Computed values

Interstitial Zn in wurtzite ZnSe in P63mc was studied in DD-RSH-CAM (remark: further charges may be stable), where its transition level above valence band (+2/+1) equals 1.84 eV, its transition level below conduction band (+2/+1) equals 1.27 eV, its transition level above valence band (+1/0) equals 2.27 eV and its transition level below conduction band (+1/0) equals 0.84 eV.
Within r2SCAN with HSE06 band edges, Cl(Se) in PdSe in P4₂/mbc (Wyckoff position 8g (0.4, 0.9, 0.25)) (remark: further charges may be stable) is found to have a transition level above valence band (+1/0) of 0.91 eV and a transition level below conduction band (+1/0) of 0.01 eV.
Ba(K) in K₂O₁₂P₄Sr in I4̄ was studied in r2SCAN with HSE06 band edges, where its transition level above valence band (+1/-1) equals 5.72 eV and its transition level below conduction band (+1/-1) equals 1.92 eV.
Within HSE06, V(S) in Cu₂La₂O₂STe in P4mm (remark: further charges may be stable) is found to have a transition level above valence band (0/-2) of 1.80 eV and a transition level below conduction band (0/-2) of 0.50 eV.
Sb(Sn) in orthorhombic MgN₂Sn was studied in DD-RSH-CAM, where its transition level above valence band (+1/0) equals 2.68 eV and its transition level below conduction band (+1/0) equals 0.03 eV.
Within HSE06, Caᵢ in rock-salt CaS (remark: further charges may be stable) is found to have a transition level above valence band (+2/+1) of 3.21 eV, a transition level below conduction band (+2/+1) of 0.20 eV, a transition level above valence band (+1/0) of 3.37 eV and a transition level below conduction band (+1/0) of 0.05 eV.
Within r2SCAN with HSE06 band edges, Zn vacancy in Mg2ZnN2 in I4/mmm (remark: further charges may be stable) is found to have a transition level above valence band (+1/-1) of 1.25 eV and a transition level below conduction band (+1/-1) of 0.08 eV.
K(Ba) in BaMg₂Sb₂ in P3̄m1 was studied in r2SCAN+rVV10 with HSE06 band edges, where its transition level above valence band (0/-1) equals 0.03 eV and its transition level below conduction band (0/-1) equals 1.33 eV.